Relaxed structures from a DFT study of an ordered monolayer of the carboxylic acid C11H5F17O2 (R-COOH → RCOO* + H*, R = 1H,1H,2H,2H-perfluorodecyl, H* on a surface anion) on bare monoclinic ZrO2(001)

They can include metastable forms, forms that only their symmetry keeps from distorting, and reference structures, such as a clean host or a free molecule. Many lattices were held, and may come from another functional. Learned potentials proposed many of the starting structures, and made any amorphous part.

A slab (11 C, 17 F, 5 H, 18 O and 8 Zr atoms), relaxed in rev-vdW-DF2 with the first 6 atoms held:
59
Lattice="5.1277 0 0 0 5.2321 0 0 0 42" pbc="T T F"
O 4.068 3.734 1
O 1.314 1.067 1.239
Zr 2.827 5.001 1.897
Zr 0.121 2.426 2.085
O 1.55 3.726 2.686
O 3.697 1.302 2.989
O 3.97 3.987 3.599
O 0.924 1.587 3.999
Zr 2.51 2.831 4.504
Zr 4.814 0.217 4.835
O 1.26 4.192 5.339
O 3.247 1.309 5.779
O 3.649 3.881 6.213
O 0.488 0.984 6.715
Zr 2.115 4.992 7.175
Zr 4.377 2.386 7.513
O 0.89 3.572 7.996
O 2.839 1.307 8.457
O 3.243 3.975 8.875
O 0.063 1.57 9.388
Zr 1.692 2.759 9.849
Zr 4.03 0.157 10.204
O 0.534 4.223 10.67
H 1.515 0.215 10.985
O 2.213 0.949 10.99
O 3.2 3.376 11.433
O 4.47 1.585 12.014
C 4.001 2.73 12.241
H 4.924 4.362 13.206
C 4.357 3.463 13.51
H 3.419 3.832 13.957
H 0.943 2.222 14.05
C 0.028 2.628 14.51
H 4.56 1.776 14.871
F 1.35 4.444 15.31
C 0.418 3.486 15.699
F 4.447 4.178 16.162
F 2.204 2.117 16.428
C 1.031 2.669 16.882
F 0.161 1.653 17.173
F 2.21 4.457 17.939
C 1.306 3.468 18.206
F 0.131 4.036 18.6
F 2.991 1.97 18.99
C 1.852 2.599 19.399
F 0.912 1.659 19.715
F 3.261 4.214 20.45
C 2.176 3.427 20.701
F 1.111 4.225 20.997
F 3.441 1.621 21.625
C 2.485 2.539 21.961
F 1.345 1.881 22.324
F 4.218 3.879 22.927
C 2.997 3.341 23.207
F 2.119 4.351 23.484
F 3.995 1.452 24.314
C 3.158 2.494 24.514
F 1.968 2.028 24.946
F 3.682 3.294 25.47

A slab (11 C, 17 F, 5 H, 18 O and 8 Zr atoms), relaxed in rev-vdW-DF2 with the first 6 atoms held:
59
Lattice="5.1277 0 0 0 5.2321 0 0 0 42" pbc="T T F"
O 4.068 3.734 1
O 1.314 1.067 1.239
Zr 2.827 5.001 1.897
Zr 0.121 2.426 2.085
O 1.55 3.726 2.686
O 3.697 1.302 2.989
O 3.973 3.984 3.6
O 0.927 1.583 3.998
Zr 2.514 2.824 4.504
Zr 4.82 0.21 4.836
O 1.265 4.185 5.339
O 3.253 1.303 5.78
O 3.653 3.875 6.216
O 0.495 0.977 6.711
Zr 2.119 4.982 7.177
Zr 4.383 2.377 7.512
O 0.895 3.562 7.99
O 2.849 1.291 8.461
O 3.244 3.958 8.887
O 0.074 1.561 9.374
Zr 1.691 2.76 9.855
Zr 4.025 0.166 10.199
O 0.531 4.223 10.651
H 1.508 0.223 10.976
O 2.206 0.955 10.992
O 3.186 3.405 11.489
O 4.473 1.591 11.959
C 4.049 2.75 12.22
H 5.074 4.385 13.09
C 4.601 3.451 13.438
H 0.253 2.807 13.868
H 2.744 4.422 14.093
C 3.544 3.784 14.503
H 3.091 2.868 14.913
F 4.699 0.522 15.17
C 4.23 4.533 15.633
F 0.205 3.819 16.061
F 2.405 0.521 16.526
C 3.332 4.806 16.881
F 2.681 3.644 17.184
F 4.921 1.085 17.803
C 4.102 0.051 18.163
F 4.86 4.237 18.605
F 2.543 1.663 18.975
C 3.193 0.527 19.353
F 2.272 4.784 19.607
F 4.991 1.704 20.389
C 3.989 0.821 20.68
F 4.536 4.887 21.128
F 2.578 2.608 21.422
C 3.119 1.427 21.841
F 2.109 0.55 22.125
F 4.907 2.605 22.903
C 3.91 1.709 23.165
F 4.462 0.55 23.625
F 2.472 3.471 23.971
C 3.051 2.305 24.331
F 2.092 1.437 24.719
F 3.873 2.54 25.38

A slab (11 C, 17 F, 5 H, 18 O and 8 Zr atoms), relaxed in rev-vdW-DF2 with the first 6 atoms held:
59
Lattice="5.1277 0 0 0 5.2321 0 0 0 42" pbc="T T F"
O 4.068 3.734 1
O 1.314 1.067 1.239
Zr 2.827 5.001 1.897
Zr 0.121 2.426 2.085
O 1.55 3.726 2.686
O 3.697 1.302 2.989
O 3.971 3.986 3.6
O 0.925 1.585 3.998
Zr 2.511 2.828 4.503
Zr 4.815 0.214 4.836
O 1.263 4.191 5.336
O 3.248 1.307 5.78
O 3.649 3.879 6.215
O 0.489 0.978 6.715
Zr 2.114 4.985 7.176
Zr 4.376 2.38 7.513
O 0.892 3.565 7.989
O 2.842 1.294 8.461
O 3.241 3.963 8.882
O 0.063 1.569 9.381
Zr 1.688 2.76 9.851
Zr 4.018 0.165 10.202
O 0.526 4.222 10.652
H 1.503 0.228 10.989
O 2.202 0.959 10.992
O 3.188 3.406 11.469
O 4.47 1.596 11.973
C 4.072 2.772 12.194
H 4.654 4.584 13.19
C 4.649 3.502 13.383
H 0.561 3.16 13.496
C 3.862 3.212 14.672
H 2.875 3.7 14.654
H 3.712 2.131 14.824
F 5.039 5.05 15.62
C 4.649 3.741 15.857
F 0.68 3.001 16.012
F 2.831 4.606 17.087
C 3.863 3.712 17.203
F 3.341 2.454 17.35
F 0.292 5.196 18.229
C 4.702 4.062 18.482
F 0.433 3.027 18.718
F 3.126 0.223 19.592
C 3.843 4.308 19.772
F 2.984 3.256 19.921
F 0.543 0.142 20.877
C 4.69 4.447 21.09
F 0.135 3.238 21.359
F 3.334 0.897 22.118
C 3.86 4.89 22.348
F 2.841 3.996 22.524
F 0.561 0.65 23.517
C 4.687 4.966 23.675
F 0.106 3.746 23.949
F 3.307 1.376 24.782
C 3.87 0.159 24.942
F 2.903 4.491 25.217
F 4.725 0.213 25.989

A slab (11 C, 17 F, 5 H, 18 O and 8 Zr atoms), relaxed in rev-vdW-DF2 with the first 6 atoms held:
59
Lattice="5.1277 0 0 0 5.2321 0 0 0 42" pbc="T T F"
O 4.068 3.734 1
O 1.314 1.067 1.239
Zr 2.827 5.001 1.897
Zr 0.121 2.426 2.085
O 1.55 3.726 2.686
O 3.697 1.302 2.989
O 3.98 3.989 3.589
O 0.909 1.6 4.025
Zr 2.53 2.814 4.493
Zr 4.817 0.2 4.846
O 1.295 4.209 5.309
O 3.238 1.285 5.776
O 3.676 3.844 6.184
O 0.444 0.907 6.792
Zr 2.135 4.967 7.146
Zr 4.395 2.399 7.534
O 0.949 3.497 7.926
O 2.822 1.295 8.444
O 3.28 3.98 8.817
O 5.091 1.755 9.567
Zr 1.746 2.724 9.84
Zr 3.89 0.218 10.171
O 0.627 4.394 10.572
H 1.233 5.114 10.939
O 2.323 1.162 10.984
O 3.093 3.71 11.368
C 3.445 4.121 12.562
O 4.13 5.168 12.637
H 2.128 2.711 13.429
C 3.007 3.298 13.737
H 3.808 2.564 13.943
H 2.025 4.971 14.736
C 2.72 4.15 14.975
H 3.643 4.598 15.372
F 0.874 2.78 15.599
C 2.083 3.298 16.054
F 2.887 2.218 16.35
F 0.884 5.074 17.043
C 1.793 4.096 17.366
F 2.962 4.697 17.745
F 0.072 2.673 18.188
C 1.238 3.269 18.578
F 2.15 2.3 18.885
F 0.043 5.08 19.579
C 0.962 4.115 19.877
F 2.129 4.716 20.253
F 4.38 2.678 20.726
C 0.424 3.273 21.094
F 1.34 2.304 21.389
F 4.367 5.082 22.117
C 0.163 4.115 22.398
F 1.329 4.715 22.777
F 3.577 2.691 23.274
C 4.76 3.278 23.613
F 0.54 2.305 23.924
F 3.609 5.087 24.722
C 4.51 4.101 24.923
F 0.532 4.643 25.381
F 4.025 3.256 25.862

A slab (22 C, 34 F, 10 H, 52 O and 24 Zr atoms), relaxed in rev-vdW-DF2 with the first 18 atoms held:
142
Lattice="-10.2553 5.2321 0 -5.1277 -5.2321 0 0 0 42" pbc="T T F"
O -11.315 -1.499 1
O -6.187 -1.498 1
O -11.315 3.734 1
O -14.069 1.067 1.239
O -8.942 1.067 1.239
O -3.814 1.067 1.239
Zr -12.556 -0.231 1.897
Zr -7.429 -0.231 1.897
Zr -2.301 -0.231 1.897
Zr -5.007 -2.806 2.085
Zr -10.134 2.426 2.085
Zr -5.007 2.426 2.085
O -8.705 -1.506 2.686
O -3.577 -1.506 2.686
O -8.705 3.726 2.686
O -6.558 -3.93 2.989
O -11.686 1.302 2.989
O -6.558 1.302 2.989
O -11.41 -1.259 3.608
O -6.293 -1.243 3.611
O -11.417 3.986 3.581
O -4.186 -3.662 3.953
O -9.304 1.55 3.986
O -4.192 1.556 3.991
Zr -7.737 -2.431 4.511
Zr -2.619 -2.407 4.485
Zr -7.741 2.818 4.518
Zr -5.441 -4.999 4.816
Zr -10.541 0.194 4.828
Zr -5.448 0.216 4.854
O -9.016 4.172 5.337
O -9.034 -1.144 5.419
O -3.911 -1.085 5.391
O -12.086 1.298 5.706
O -7.005 -3.938 5.775
O -7.014 1.28 5.794
O -1.49 -1.345 6.149
O -11.756 -1.382 6.239
O -6.604 -1.363 6.22
O -4.575 -4.137 6.609
O -9.724 0.989 6.693
O -4.615 1.05 6.734
Zr -13.253 -0.176 7.124
Zr -8.157 -0.315 7.189
Zr -3.022 -0.26 7.17
Zr -10.925 2.455 7.439
Zr -5.834 -2.816 7.574
Zr -5.919 2.356 7.587
O -9.402 3.76 8.007
O -4.267 -1.54 8.192
O -9.626 -1.426 8.234
O -12.474 1.363 8.301
O -7.423 -3.965 8.444
O -7.494 1.262 8.431
O -1.787 -1.327 8.74
O -7.023 -1.376 8.843
O -12.131 -1.272 8.939
O -4.883 -3.764 9.257
O -10.107 1.713 9.383
O -5.123 1.487 9.488
Zr -3.213 -2.653 9.754
Zr -10.698 -0.106 9.928
Zr -8.666 3.071 9.928
Zr -8.527 -2.637 9.954
Zr -1.09 0.135 10.095
Zr -6.763 0.335 10.216
O -8.788 -0.618 10.54
O -12.345 1.068 10.839
O -9.768 4.374 10.895
O -7.225 -3.64 11.037
O -2.518 -1.151 11.105
O -7.628 1.836 11.126
O -4.492 -2.69 11.621
O -5.869 -0.923 11.675
H -12.654 0.75 11.709
O -11.16 -1.017 11.803
O -9.684 -2.722 11.962
H -2.866 -0.984 11.997
C -5.439 -2.048 12.15
C -10.597 -1.993 12.436
H -5.103 -4.494 13.009
H -7.142 -2.73 13.181
C -6.076 -2.583 13.416
H -7.073 2.679 13.639
C -6.027 2.99 13.816
C -5.415 -3.889 13.875
H -4.892 1.147 13.945
F -2.266 -0.006 13.971
H -6.021 -1.805 14.189
H -11.205 -1.279 14.348
F -10.037 3.837 14.278
H -4.503 -3.679 14.46
C -5.27 1.932 14.618
C -1.19 0.474 14.719
F -7.239 0.66 14.972
H -9.531 -2.872 15.147
F -12.259 2.686 15.078
C -10.692 4.466 15.306
C -6.189 1.285 15.628
F -4.783 -0.628 15.685
F -6.868 -4.048 15.763
C -11.581 3.396 16.035
F -9.719 1.89 16.24
F -9.75 4.941 16.181
C -5.471 0.227 16.521
F -12.053 0.445 16.458
F -6.751 2.228 16.468
F -7.238 -1.351 16.599
F -2.236 -1.198 16.825
C -10.769 2.403 16.95
F -4.558 0.887 17.291
C -6.397 -0.655 17.425
F -5.042 -2.609 17.5
C -11.605 1.198 17.508
F -10.104 -0.65 17.703
F -10.295 3.125 18.003
F -7.138 0.154 18.238
F -12.683 1.705 18.173
C -5.647 -1.699 18.323
C -10.813 0.229 18.475
F -7.801 -2.702 18.731
F -12.816 -1.061 18.726
F -6.103 -4.725 18.753
F -4.687 -1.066 19.055
F -9.932 0.928 19.244
C -6.596 -2.467 19.324
F -5.627 2.477 19.314
C -11.758 -0.571 19.437
C -6.004 -3.841 19.789
F -4.685 -3.667 20.099
C -11.086 -1.774 20.176
F -2.012 -1.485 20.295
F -6.794 -1.679 20.421
F -12.219 0.282 20.397
F -9.975 -1.368 20.832
F -2.947 0.942 20.918
C -1.596 0.769 21.033
F -6.839 2.962 21.075
F -10.265 4.197 21.091
C -1.331 -0.765 21.212
F -6.292 -3.828 22.157
F -1.742 -1.142 22.442

A slab (22 C, 34 F, 10 H, 52 O and 24 Zr atoms), relaxed in rev-vdW-DF2 with the first 18 atoms held:
142
Lattice="-10.2553 5.2321 0 -5.1277 -5.2321 0 0 0 42" pbc="T T F"
O -11.315 -1.499 1
O -6.187 -1.498 1
O -11.315 3.734 1
O -14.069 1.067 1.239
O -8.942 1.067 1.239
O -3.814 1.067 1.239
Zr -12.556 -0.231 1.897
Zr -7.429 -0.231 1.897
Zr -2.301 -0.231 1.897
Zr -5.007 -2.806 2.085
Zr -10.134 2.426 2.085
Zr -5.007 2.426 2.085
O -8.705 -1.506 2.686
O -3.577 -1.506 2.686
O -8.705 3.726 2.686
O -6.558 -3.93 2.989
O -11.686 1.302 2.989
O -6.558 1.302 2.989
O -6.28 -1.25 3.589
O -11.415 -1.24 3.589
O -11.42 3.982 3.626
O -4.201 -3.659 3.992
O -9.329 1.583 3.99
O -4.193 1.579 3.987
Zr -7.739 -2.406 4.496
Zr -2.617 -2.42 4.527
Zr -7.745 2.828 4.497
Zr -5.436 -5.019 4.848
Zr -10.587 0.23 4.829
Zr -5.424 0.206 4.823
O -9.001 -1.035 5.323
O -3.861 -1.056 5.356
O -9.022 4.154 5.371
O -7.001 -3.929 5.784
O -12.146 1.287 5.764
O -6.991 1.299 5.756
O -11.738 -1.356 6.173
O -6.601 -1.36 6.183
O -1.482 -1.367 6.298
O -4.611 -4.212 6.694
O -9.756 1.039 6.714
O -4.608 0.999 6.686
Zr -8.143 -0.231 7.123
Zr -3.021 -0.252 7.199
Zr -13.258 -0.24 7.167
Zr -5.866 -2.841 7.499
Zr -5.857 2.397 7.479
Zr -10.924 2.419 7.629
O -9.408 -1.586 7.971
O -4.297 -1.592 8.025
O -9.39 3.69 8.132
O -7.421 1.308 8.404
O -7.389 -3.933 8.474
O -12.501 1.282 8.455
O -12.1 -1.296 8.785
O -7.053 -1.271 8.801
O -1.919 -1.241 9.033
O -4.996 -3.699 9.374
O -5.059 1.609 9.355
O -10.093 1.603 9.511
Zr -3.441 -2.456 9.915
Zr -8.695 -2.289 9.881
Zr -8.345 2.658 9.875
Zr -6.187 0.089 10.082
Zr -11.455 0.179 10.159
Zr -1.292 0.399 10.193
O -9.834 -0.976 10.713
O -4.492 -0.922 10.765
O -9.997 4.056 10.872
O -3.032 1.191 11.037
O -7.443 1.252 11.041
H -3.657 0.382 11.061
O -12.619 1.568 11.072
O -7.038 -1.706 11.408
O -12.533 -1.293 11.374
O -5.763 -3.491 11.942
H -6.813 3.384 11.918
C -10.715 3.732 11.913
O -1.605 -0.965 12.009
C -6.286 -2.383 12.232
H -9.505 2.073 12.456
C -10.157 2.815 12.95
H -12.087 1.844 13.165
H -5.334 -0.907 13.382
F -10.129 0.072 13.355
C -6.023 -1.75 13.579
H -9.476 3.425 13.572
C -11.23 2.121 13.802
H -6.961 -1.297 13.941
H -4.62 -3.314 14.147
F -12.5 -0.605 14.259
C -10.64 0.858 14.379
F -1.998 0.932 14.377
C -5.385 -2.676 14.619
H -11.583 2.766 14.618
C -11.633 -0.043 15.164
F -9.585 1.152 15.224
F -6.891 2.108 15.196
C -6.408 -3.569 15.301
F -9.882 -1.682 15.289
H -4.898 -2.079 15.404
F -10.128 5.002 15.601
F -7.325 -2.803 15.997
C -10.936 -1.179 15.997
F -12.366 0.736 16.017
C -5.766 -4.568 16.317
C -6.759 2.85 16.336
F -2.563 -0.743 16.387
F -7.431 0.024 16.646
F -7.984 3.334 16.7
F -4.938 -3.856 17.141
F -10.459 -0.622 17.145
C -1.631 -0.158 17.207
F -4.98 1.505 17.166
F -10.875 2.908 17.233
C -6.238 1.934 17.496
C -7.12 0.675 17.803
F -5.599 -1.144 17.971
F -2.265 0.694 18.061
C -11.214 3.939 18.065
F -8.278 1.098 18.39
F -6.183 2.676 18.638
F -10.08 4.425 18.644
F -3.157 -1.99 18.685
F -8.293 -1.837 18.687
C -6.405 -0.361 18.745
F -12.008 1.027 18.848
C -1.899 -1.851 19.196
C -7.379 -1.3 19.526
F -5.632 0.282 19.669
C -11.707 1.991 19.767
F -10.357 2.011 19.966
F -6.663 -2.298 20.09
F -1.931 -0.951 20.222
F -8.02 -0.622 20.502
F -13.143 -0.635 20.665
F -3.465 -3.272 21.074
C -12.399 1.611 21.121
F -11.057 -0.369 21.316
C -12.324 0.084 21.462
F -11.796 2.294 22.132
F -12.707 -0.096 22.745

A slab (22 C, 34 F, 10 H, 52 O and 24 Zr atoms), relaxed in rev-vdW-DF2 with the first 18 atoms held:
142
Lattice="-10.2553 5.2321 0 -5.1277 -5.2321 0 0 0 42" pbc="T T F"
O -11.315 -1.499 1
O -6.187 -1.498 1
O -11.315 3.734 1
O -14.069 1.067 1.239
O -8.942 1.067 1.239
O -3.814 1.067 1.239
Zr -12.556 -0.231 1.897
Zr -7.429 -0.231 1.897
Zr -2.301 -0.231 1.897
Zr -5.007 -2.806 2.085
Zr -10.134 2.426 2.085
Zr -5.007 2.426 2.085
O -8.705 -1.506 2.686
O -3.577 -1.506 2.686
O -8.705 3.726 2.686
O -6.558 -3.93 2.989
O -11.686 1.302 2.989
O -6.558 1.302 2.989
O -11.417 -1.265 3.613
O -6.297 -1.241 3.614
O -11.42 3.985 3.592
O -4.184 -3.669 3.96
O -9.293 1.543 3.956
O -4.189 1.558 3.979
Zr -7.761 -2.399 4.523
Zr -2.63 -2.402 4.491
Zr -7.744 2.811 4.524
Zr -5.447 -4.999 4.813
Zr -10.537 0.2 4.817
Zr -5.452 0.229 4.85
O -9.035 -1.107 5.43
O -3.934 -1.102 5.405
O -9.036 4.147 5.36
O -12.091 1.306 5.711
O -6.983 -3.912 5.752
O -6.997 1.3 5.805
O -6.625 -1.327 6.231
O -1.512 -1.331 6.174
O -11.75 -1.365 6.259
O -4.563 -4.156 6.641
O -9.682 1.071 6.611
O -4.58 1.101 6.675
Zr -13.288 -0.247 7.148
Zr -8.138 -0.209 7.23
Zr -3.035 -0.221 7.17
Zr -10.985 2.397 7.403
Zr -5.826 -2.804 7.516
Zr -5.844 2.39 7.63
O -9.474 3.691 8.061
O -9.534 -1.377 8.244
O -4.409 -1.357 8.226
O -12.483 1.297 8.31
O -7.28 -4.008 8.385
O -7.391 1.301 8.526
O -6.986 -1.391 8.821
O -1.889 -1.329 8.809
O -12.229 -1.321 8.909
O -10.048 1.472 9.2
O -4.917 -3.653 9.353
O -4.847 1.506 9.364
Zr -8.695 2.8 9.843
Zr -3.212 -2.617 9.865
Zr -8.504 -2.331 10.024
Zr -11.141 0.003 10.01
Zr -5.671 -0.233 10.062
Zr -1.137 0.217 10.073
O -9.461 4.587 10.688
O -4.308 -1.325 10.917
H -13.851 0.034 10.857
O -12.621 1.021 10.935
O -7.454 -3.793 11.014
O -9.958 -1.227 10.97
O -7.336 -0.866 11.195
O -1.557 -1.582 11.411
O -7.296 2.478 11.371
O -10.047 2.254 11.684
O -5.661 1.053 11.917
H -7.594 -0.562 12.083
C -11.117 2.785 12.095
C -6.368 2.066 12.164
H -3.384 -3.178 12.758
H -10.222 -2.088 13.453
H -11.916 -1.542 13.51
C -11.617 2.412 13.469
C -6.142 2.804 13.465
C -2.885 -2.744 13.635
H -3.241 -1.71 13.745
H -11.239 1.403 13.685
F -8.168 0.602 13.919
F -5.446 -4.195 13.956
H -11.116 3.094 14.181
F -13.167 0.344 14.65
H -5.727 1.001 14.643
C -6.336 1.918 14.709
C -13.571 1.661 14.822
F -8.615 2.609 14.757
C -7.786 1.516 14.899
C -4.863 -3.599 15.049
F -5.309 -2.305 15.116
F -2.208 -0.158 15.579
F -10.228 0.089 15.59
H -6.013 2.479 15.599
F -12.97 2.113 15.983
C -5.334 -4.363 16.335
F -7.505 -3.299 16.293
F -7.496 -0.369 16.319
C -8.088 0.865 16.292
F -9.951 4.833 16.291
C -1.765 0.733 16.515
C -9.61 0.716 16.644
F -10.139 1.963 16.787
F -4.174 -0.816 17.131
F -7.507 1.645 17.256
F -4.825 -3.721 17.426
F -12.224 -0.35 17.376
F -9.643 -1.43 17.654
C -9.921 -0.124 17.941
C -2.175 0.245 17.956
F -1.466 -0.887 18.248
C -3.703 -0.061 18.161
F -4.383 1.126 18.166
C -11.415 -0.005 18.425
F -6.97 -4.008 18.846
F -11.652 1.29 18.775
F -6.298 -1.17 18.868
F -8.814 3.534 18.938
F -9.109 0.288 18.958
F -3.619 -2.123 19.351
C -4.004 -0.826 19.498
F -6.243 3.054 19.453
C -11.803 -0.902 19.656
C -13.352 -0.961 19.923
C -5.513 -0.822 19.914
F -13.871 0.301 19.902
F -5.888 0.395 20.359
F -3.294 -0.271 20.524
F -11.181 -0.399 20.763
F -5.692 -1.719 20.909
F -9.981 3.502 21.308
C -8.634 3.623 21.286
F -8.085 2.395 21.418
F -13.379 -0.839 22.325

A slab (22 C, 34 F, 10 H, 52 O and 24 Zr atoms), relaxed in rev-vdW-DF2 with the first 18 atoms held:
142
Lattice="-10.2553 5.2321 0 -5.1277 -5.2321 0 0 0 42" pbc="T T F"
O -11.315 -1.499 1
O -6.187 -1.498 1
O -11.315 3.734 1
O -14.069 1.067 1.239
O -8.942 1.067 1.239
O -3.814 1.067 1.239
Zr -12.556 -0.231 1.897
Zr -7.429 -0.231 1.897
Zr -2.301 -0.231 1.897
Zr -5.007 -2.806 2.085
Zr -10.134 2.426 2.085
Zr -5.007 2.426 2.085
O -8.705 -1.506 2.686
O -3.577 -1.506 2.686
O -8.705 3.726 2.686
O -6.558 -3.93 2.989
O -11.686 1.302 2.989
O -6.558 1.302 2.989
O -11.418 -1.262 3.616
O -6.295 -1.24 3.622
O -11.407 3.989 3.587
O -4.204 -3.646 4
O -9.306 1.559 3.962
O -4.2 1.58 3.993
Zr -7.753 -2.406 4.521
Zr -2.619 -2.398 4.49
Zr -7.747 2.814 4.52
Zr -5.448 -5.01 4.835
Zr -10.549 0.208 4.818
Zr -5.446 0.23 4.846
O -3.879 -1.037 5.338
O -9.004 4.18 5.349
O -9.02 -1.093 5.393
O -12.109 1.304 5.734
O -7.004 -3.919 5.774
O -6.992 1.309 5.779
O -1.484 -1.345 6.164
O -11.74 -1.355 6.28
O -6.617 -1.344 6.269
O -9.694 1.046 6.61
O -4.65 -4.241 6.736
O -4.612 1.03 6.733
Zr -13.3 -0.264 7.187
Zr -8.147 -0.229 7.21
Zr -3.009 -0.241 7.157
Zr -10.987 2.379 7.418
Zr -5.858 -2.815 7.562
Zr -5.828 2.409 7.59
O -4.214 -1.656 7.992
O -9.436 3.624 8.022
O -9.437 -1.507 8.146
O -12.524 1.31 8.357
O -7.37 -3.97 8.456
O -7.361 1.282 8.458
O -1.837 -1.302 8.806
O -12.217 -1.306 9.005
O -7.008 -1.256 8.978
O -10.071 1.42 9.186
O -5.038 -3.563 9.502
O -4.948 1.6 9.469
Zr -3.288 -2.564 9.794
Zr -8.73 2.761 9.927
Zr -8.533 -2.374 10.039
Zr -11.227 0.091 10.115
Zr -1.202 0.213 10.111
Zr -6.304 0.335 10.227
O -4.402 -0.963 10.657
O -9.541 4.563 10.755
O -9.861 -1.12 10.885
H -13.966 0.055 10.905
O -12.79 1.108 10.94
O -7.522 1.701 11.026
O -7.63 -3.937 11.092
H -3.91 -0.424 11.318
O -1.763 -1.572 11.416
O -7.237 -1.243 11.627
O -10.292 2.208 11.677
C -11.344 2.761 12.092
O -5.824 0.183 12.525
C -6.485 -0.889 12.625
F -11.954 -0.708 12.935
H -7.895 -3.168 13.264
H -2.705 -2.728 13.451
H -5.403 -2.413 13.514
C -11.861 2.488 13.475
C -6.28 -1.798 13.803
H -10.306 0.997 13.803
H -11.564 3.385 14.047
C -12.171 0.004 14.107
C -7.452 -2.716 14.166
F -13.518 0.303 14.151
C -11.306 1.254 14.188
F -6.129 -4.681 14.279
F -7.895 2.399 14.279
H -8.231 -2.162 14.71
H -5.96 -1.188 14.657
F -3.551 -0.194 14.724
C -6.937 -3.843 15.035
F -10.6 -1.459 15.124
C -11.878 -0.979 15.287
H -11.197 1.497 15.252
C -7.712 3.035 15.468
C -2.907 0.515 15.707
F -6.48 1.015 15.854
F -8.923 3.512 15.891
F -6.149 -3.354 16.065
F -3.327 -2.531 16.087
F -3.809 1.353 16.301
F -1.208 -1.037 16.41
F -11.935 -0.26 16.454
F -9.246 0.835 16.456
C -7.174 1.98 16.528
C -2.389 -0.475 16.815
C -3.382 -1.653 17.134
F -4.647 -1.148 17.227
C -8.303 1.277 17.345
F -7.656 -1.022 17.35
F -6.337 2.594 17.411
F -14.346 0.773 17.672
F -2.159 0.245 17.947
C -7.824 0.042 18.194
F -8.87 2.188 18.187
F -12.027 2.345 18.382
C -3.061 -2.43 18.46
C -3.996 -3.654 18.766
F -10.105 -0.323 18.794
F -6.627 0.327 18.781
F -8.895 -2.744 19.044
F -5.237 -3.169 19.065
C -8.843 -0.354 19.316
F -3.174 -1.561 19.504
F -12.748 -0.12 19.502
F -10.326 4.275 19.617
C -8.631 -1.771 19.94
C -13.746 0.688 19.96
F -8.754 0.554 20.329
F -7.36 -1.906 20.382
C -14.843 -0.234 20.584
F -9.474 -1.91 20.987
F -13.252 1.471 20.963
F -5.514 -4.745 21.249
F -9.124 4.149 21.452

A slab (11 C, 17 F, 5 H, 34 O and 16 Zr atoms), relaxed in rev-vdW-DF2 with the first 12 atoms held:
83
Lattice="10.2553 0 0 0 5.2321 0 0 0 42" pbc="T T F"
O 4.068 3.734 1
O 9.196 3.734 1
O 1.314 1.067 1.239
O 6.441 1.067 1.239
Zr 2.827 5.001 1.897
Zr 7.954 5.001 1.897
Zr 0.121 2.426 2.085
Zr 5.249 2.426 2.085
O 1.55 3.726 2.686
O 6.678 3.726 2.686
O 3.697 1.302 2.989
O 8.825 1.302 2.989
O 3.971 3.981 3.617
O 9.086 3.982 3.6
O 6.077 1.547 3.978
O 0.933 1.585 3.969
Zr 2.503 2.824 4.513
Zr 7.629 2.827 4.513
Zr 4.816 0.221 4.839
Zr 9.945 0.224 4.818
O 1.274 4.209 5.323
O 6.315 4.105 5.429
O 3.279 1.309 5.747
O 8.388 1.313 5.779
O 8.747 3.888 6.194
O 3.646 3.899 6.273
O 0.544 1.055 6.623
O 5.68 1.066 6.69
Zr 7.217 4.944 7.216
Zr 2.109 5.047 7.158
Zr 9.493 2.37 7.485
Zr 4.497 2.459 7.537
O 0.82 3.671 7.925
O 5.931 3.754 8.248
O 2.904 1.411 8.383
O 7.974 1.212 8.476
O 8.451 3.815 8.822
O 3.136 4.101 9.009
O 0.176 1.504 9.259
O 5.339 1.52 9.408
Zr 1.544 2.895 9.797
Zr 7.024 2.637 10.013
Zr 9.178 0.108 10.122
Zr 3.821 0.487 10.117
O 0.511 4.263 10.774
O 2.646 1.727 11.045
O 8.285 1.629 11.092
O 7.451 4.403 11.064
O 4.543 4.471 11.634
H 7.03 4.826 11.832
O 5.575 2.508 11.874
C 4.705 3.339 12.246
H 2.284 4.403 12.664
H 3.4 2.044 13.263
C 3.819 3.046 13.438
F 0.141 5.212 13.526
C 2.699 4.078 13.631
F 0.974 2.453 13.705
F 8.659 3.387 14.087
H 3.062 4.976 14.153
H 4.464 2.973 14.328
C 1.535 3.5 14.407
C 0.399 4.533 14.683
F 6.115 4.854 14.925
F 8.281 0.831 15.044
C 9.3 3.92 15.173
F 0.858 0.191 15.621
F 1.953 2.992 15.624
C 8.332 4.955 15.833
F 6.844 3.061 15.992
C 6.85 4.422 16.001
F 9.558 2.945 16.092
F 4.007 0.266 16.456
F 4.354 3.358 16.967
F 8.829 0.063 17.058
C 4.603 4.646 17.346
C 6.147 4.894 17.323
F 6.359 0.997 17.493
F 6.709 4.211 18.364
F 2.577 4.744 18.567
C 3.912 4.872 18.731
F 4.179 0.88 19.198
F 4.326 3.959 19.634

A slab (32 O and 16 Zr atoms), relaxed in rev-vdW-DF2 with the first 12 atoms held:
48
Lattice="10.2553 0 0 0 5.2321 0 0 0 42" pbc="T T F"
O 4.068 3.734 1
O 9.196 3.734 1
O 1.314 1.067 1.239
O 6.441 1.067 1.239
Zr 2.827 5.001 1.897
Zr 7.954 5.001 1.897
Zr 0.121 2.426 2.085
Zr 5.249 2.426 2.085
O 1.55 3.726 2.686
O 6.678 3.726 2.686
O 3.697 1.302 2.989
O 8.825 1.302 2.989
O 3.961 3.985 3.618
O 9.088 3.986 3.62
O 0.937 1.575 3.978
O 6.064 1.576 3.979
Zr 2.493 2.837 4.518
Zr 7.621 2.838 4.518
Zr 4.811 0.233 4.828
Zr 9.938 0.234 4.828
O 1.234 4.18 5.362
O 6.361 4.179 5.364
O 3.268 1.327 5.76
O 8.396 1.33 5.761
O 3.626 3.9 6.269
O 8.754 3.903 6.269
O 0.533 1.049 6.668
O 5.66 1.049 6.668
Zr 2.084 4.995 7.201
Zr 7.212 4.995 7.203
Zr 4.4 2.392 7.513
Zr 9.528 2.394 7.512
O 0.833 3.654 8.054
O 5.96 3.652 8.055
O 2.933 1.242 8.416
O 8.059 1.244 8.416
O 3.203 3.922 9.027
O 8.331 3.926 9.026
O 0.216 1.502 9.337
O 5.345 1.499 9.336
Zr 1.648 2.802 9.946
Zr 6.775 2.802 9.944
Zr 4.067 0.225 10.137
Zr 9.194 0.226 10.137
O 0.451 4.165 10.801
O 5.578 4.163 10.8
O 2.823 1.497 11.044
O 7.95 1.498 11.043
